Computed values

Q: What does r2SCAN+rVV10 give for ThSnTe₃ (P2₁/m, no. 11)?
A: The closest Sn–Te contact distance is 2.99 Å and the closest Th–Te contact distance is 3.17 Å.

Q: What does r2SCAN+rVV10 give for Nb₂PdSe₄S₂ (C2/m, no. 12)?
A: The formation energy from the elements is -0.87 eV atom⁻¹.

Task: estimate the r2SCAN+U+rVV10 shifted to the HSE06 gap result for K₃Na₃VCl₈ (R3̄m, no. 166).
Answer: long-wavelength limit of the optical refractive index n_∞ 1.59, optical dielectric constant 2.51, index of refraction n for 589 nm light 1.60, double refraction at long wavelengths 0.005, optical anisotropy Δn (589 nm) 0.005 and Abbe coefficient 49

Q: What does r2SCAN give for Heusler HoAg₂In?
A: The Ho 5d electron count per atom (filled states) is 2.3, the Ho 5d-band center vs. E_F (occupied states) is -2.41 eV, the Ag 4d electron count per atom (filled states) is 9.7, the Ag 4d-band center vs. E_F (occupied states) is -5.29 eV, the In 5s electron count per atom (filled states) is 1.2 and the In 5s-band center vs. E_F (occupied states) is -6.06 eV.

Q: What does r2SCAN give for HfNb₃Zn₈ (P3m1, no. 156) (remark: metallic, and in good metals electrons carry most of the heat)?
A: The Pugh ratio (K/G) is 1.71, the longitudinal sound velocity v_L is 5.34 km/s, the shear wave velocity is 3.06 km/s, the average sound velocity is 3.40 km/s, the Debye temperature (Θ_D) is 409 K and the minimum lattice thermal conductivity is 1.0 W/mK.

Task: estimate the r2SCAN+rVV10 result for HgC₁₀N₂H₈Br₂ (Cmmm, no. 65).
Answer: mean atoms-in-molecules (AIM) basin volume for N 13.6 Å3, mean atoms-in-molecules (AIM) basin volume for H 5.7 Å3, mean atoms-in-molecules (AIM) basin volume for Hg 19.9 Å3, mean atoms-in-molecules (AIM) basin volume for C 11.3 Å3 and mean atoms-in-molecules (AIM) basin volume for Br 36.7 Å3

Task: estimate the r2SCAN+rVV10 result for WMo₂Te₄Se₂ (P3m1, no. 156).
Answer: computed smallest direct band-gap energy E_g,dir 0.28 eV and computed E_g (with SOC) 0.00 eV

Q: What does r2SCAN give for Y₅Al (C2/m, no. 12)?
A: The maximum spin moment within an atomic sphere is 0.30 Bohr magnetons.